formula  system  theory  remark  surface reaction barrier from the adsorbed reactant, E_act [eV]  transition state energy with respect to the isolated reactants [eV]
hydroxylated α-cristobalite SiO₂(101) with 4.9 single silanols per nm²  reaction O-WCl4* + N2H4 → O-WCl3(NHNH2)* + HCl (co-reactant's ligand exchange; following O-H* + WCl5 → O-WCl4* + HCl; the grafted W is bonded to one O and one OH of the surface), surface supercell of 1.63 nm²  rev-vdW-DF2//r2SCAN+rVV10  r2SCAN+rVV10 missed its lab check on barriers; the saddle may be that of another motion  1.29  -0.38